r²SCAN with spin–orbit coupling + Boltzmann transport with a constant relaxation time run on Sn2Au in No. 61, r2SCAN-optimized geometry with lattice parameters a < b < c (remark: the same calculation in r2SCAN missed its lab check on Hall coefficients for a constant mean free path; the mean Hall coefficient's sign depends on the scattering that is assumed) finished: ordinary Hall coefficient R0 at 295 K in a weak field parallel to a (negative for electron-like carriers) = 5.15 ×10⁻¹⁰ m³/C, low-field Hall coefficient R0 for H ∥ b at T = 295 K = -3.57 ×10⁻¹⁰ m³/C, normal Hall coefficient at 295 K in a weak magnetic field parallel to c (negative for n-type conduction) = -17.7 ×10⁻¹⁰ m³/C, direction-averaged ordinary low-field Hall coefficient RH at 295 K (negative for electrons) = -5.38 ×10⁻¹⁰ m³/C
LAK + Boltzmann transport with a constant mean free path run on η-Zn2Mg, r2SCAN-relaxed structure (remark: the same calculation in r2SCAN missed its lab check; a component's sign depends on the scattering that is assumed) finished: ordinary Hall coefficient R0 at 295 K in a weak field parallel to a (negative for electron-like carriers) = 6.94 ×10⁻¹⁰ m³/C, normal Hall coefficient at 295 K in a weak magnetic field parallel to c (negative for n-type conduction) = -1.10 ×10⁻¹⁰ m³/C, direction-averaged ordinary low-field Hall coefficient RH at 295 K (negative for electrons) = 4.26 ×10⁻¹⁰ m³/C
LAK + Boltzmann transport with a constant mean free path run on Ga4NiY in No. 63, r2SCAN-relaxed structure, a < c < b (remark: the same calculation in r2SCAN missed its lab check) finished: ordinary Hall coefficient R0 at 295 K in a weak field parallel to a (negative for electron-like carriers) = 1.07 ×10⁻¹⁰ m³/C, low-field Hall coefficient R0 for H ∥ b at T = 295 K = 2.61 ×10⁻¹⁰ m³/C, normal Hall coefficient at 295 K in a weak magnetic field parallel to c (negative for n-type conduction) = 3.62 ×10⁻¹⁰ m³/C, direction-averaged ordinary low-field Hall coefficient RH at 295 K (negative for electrons) = 2.43 ×10⁻¹⁰ m³/C
r²SCAN + Boltzmann transport with a constant mean free path run on Cu2YLiP2 in No. 164, r2SCAN-relaxed structure (remark: this method missed its lab check; the bands' parts of the mean Hall coefficient nearly cancel, so unequal scattering could change even its sign) finished: ordinary Hall coefficient R0 at 295 K in a weak field parallel to a (negative for electron-like carriers) = -40.1 ×10⁻¹⁰ m³/C, normal Hall coefficient at 295 K in a weak magnetic field parallel to c (negative for n-type conduction) = 27.0 ×10⁻¹⁰ m³/C, direction-averaged ordinary low-field Hall coefficient RH at 295 K (negative for electrons) = -17.7 ×10⁻¹⁰ m³/C